Crystal; Space group; Method; Remark; Result
Ag5H4F; R-3m, no. 166; SCAN; doubtful: it includes the strain energy of another functional's geometry; E_f 0.01 eV per atom
Mo3RhPt2; P4/mmm, no. 123; DFT (PBEsol); -; B0 302 GPa